DFT results

Formula	Symmetry	Method	Remark	Result
tetragonal Cs$_2$H$_4$Sr	I4/mmm, tetragonal	OFR2	-	hole effective mass m$_h$* harmonically averaged over directions 1.224 m₀
monoclinic K$_4$Pt$_2$S$_2$SeTe	Cm, monoclinic	r2SCAN	doubtful	hole effective mass m$_h$* harmonically averaged over directions 1.709 m₀
hexagonal FrLaO$_2$	P6$_3$/mmc, hexagonal	r²SCAN+D3(BJ)-ATM	doubtful	hole effective mass m$_h$* harmonically averaged over directions 1.215 m₀
rhombohedral Cl$_6$CsRb$_2$Tl	R3, rhombohedral	HSE06	doubtful	hole effective mass m$_h$* harmonically averaged over directions 2.669 m₀
Mg2Zn3SSe4	R3m	r²SCAN+D3(BJ)	-	hole effective mass m$_h$* harmonically averaged over directions 0.436 m₀
orthorhombic Ge$_2$HfO$_8$Si	Pmmm, orthorhombic	AM05	-	hole effective mass m$_h$* harmonically averaged over directions 1.771 m₀
orthorhombic AuS$_3$SrY	Cmcm, orthorhombic	r2SCAN	-	hole effective mass m$_h$* harmonically averaged over directions 0.627 m₀
rhombohedral As$_2$CsK$_2$RbZn	R3m, rhombohedral	r2SCAN	-	hole effective mass m$_h$* harmonically averaged over directions 1.545 m₀
monoclinic NbO$_4$Sc	C2/c, monoclinic	r²SCAN+D3(BJ)-ATM	doubtful	hole effective mass m$_h$* harmonically averaged over directions 2.541 m₀
orthorhombic InO$_3$Sb	Pna2$_1$, orthorhombic	r2SCAN	-	hole effective mass m$_h$* harmonically averaged over directions 1.454 m₀; largest normal-mode wavenumber at the simulation cell's Brillouin-zone center 705.3 cm-1
tetragonal Mg$_4$O$_8$SiSn	I$\bar{4}$, tetragonal	PBEsol+D3(BJ)	doubtful	hole effective mass m$_h$* harmonically averaged over directions 3.482 m₀
rhombohedral CdHg$_4$Mg$_2$Te$_7$	R3m, rhombohedral	r2SCAN	doubtful: the gap is so narrow that the bands may be inverted	hole effective mass m$_h$* harmonically averaged over directions 0.078 m₀
Br4 F4 K1 Rb3	Amm2	SG4	-	hole effective mass m$_h$* harmonically averaged over directions 2.061 m₀
tetragonal BeHg$_2$MgTe$_4$	P$\bar{4}$m2, tetragonal	PBEsol	-	hole effective mass m$_h$* harmonically averaged over directions 0.146 m₀; shear modulus (VRH average) 15.72 GPa; Young's modulus E in the Hill approximation 42.15 GPa; c$_{11}$ 68.73 GPa; c$_{12}$ 24.83 GPa
trigonal PtS$_3$Se$_3$Zr$_2$	P3m1, trigonal	r²SCAN+rVV10	-	hole effective mass m$_h$* harmonically averaged over directions 0.970 m₀
orthorhombic ordered Sn$_{0.5}$Si$_{0.5}$O$_2$	C222$_1$, orthorhombic	r2SCAN	doubtful	hole effective mass m$_h$* harmonically averaged over directions 3.892 m₀
tetragonal As$_4$BeSi$_2$Zn	I$\bar{4}$, tetragonal	r2SCAN	-	hole effective mass m$_h$* harmonically averaged over directions 0.223 m₀
orthorhombic Cd$_2$Hg$_3$S$_3$Se$_2$	Imm2, orthorhombic	r2SCAN	doubtful: the gap is so narrow that the bands may be inverted	hole effective mass m$_h$* harmonically averaged over directions 0.083 m₀
AgAuSnO2	C2/c	r2SCAN	doubtful	hole effective mass m$_h$* harmonically averaged over directions 0.455 m₀
Ca4CdTe5	I4/mmm	r2SCAN	-	hole effective mass m$_h$* harmonically averaged over directions 0.437 m₀
CsCaAt3	P63/mmc	PBEsol	-	hole effective mass m$_h$* harmonically averaged over directions 0.757 m₀; c$_{11}$ 22.24 GPa; c$_{12}$ 8.13 GPa; c$_{13}$ 4.27 GPa; c$_{33}$ 20.31 GPa
rhombohedral BaBi$_2$O$_6$Zr	R$\bar{3}$, rhombohedral	r2SCAN	doubtful	hole effective mass m$_h$* harmonically averaged over directions 1.399 m₀
ZnPbSrO₂ICl	Cm, monoclinic	MGGAC	-	hole effective mass m$_h$* harmonically averaged over directions 0.969 m₀
Ir4SO3Cl4	P3m1	rVV10	-	hole effective mass m$_h$* harmonically averaged over directions 1.630 m₀; shear modulus (VRH average) 24.26 GPa; Young's modulus E in the Hill approximation 63.03 GPa; c$_{11}$ 146.1 GPa; c$_{12}$ 40.17 GPa; c$_{13}$ 41.83 GPa